Compound & Space group & measured & Functional & Remark & Enthalpy of formation [eV/atom] \\
\hline
TiTa2NbO8 & Cmmm & - & r2SCAN & doubtful: it includes the strain energy of another functional's geometry & -2.98 \\
ordered SnSe0.25Te0.75 & R-3m & - & PW91 & doubtful: it includes the strain energy of another functional's geometry & -0.30 \\
Mg2CdCu3O6 & P3m1 & - & optB88-vdW & doubtful: it includes the strain energy of another functional's geometry & -1.51 \\
HfSnP2I2 & Pm & - & PBEsol & doubtful: it includes the strain energy of another functional's geometry & -0.50 \\
Lu2Ge2O5 & P-3m1 & - & PBE & doubtful: it includes the strain energy of another functional's geometry & -2.10 \\
fluorite IrO2 & Fm-3m & IrO2 (tetragonal, P42/mnm): formation enthalpy = -249.4 kJ/mol (298 K) & LDA & doubtful: it includes the strain energy of another functional's geometry & -0.77 \\
ordered Sn0.125Ge0.625Si0.25 & P3m1 & - & PW91 & - & 0.06 \\
LaCeCu2Sn2 & P-6m2 & - & RPBE & doubtful: it includes the strain energy of another functional's geometry & -0.50 \\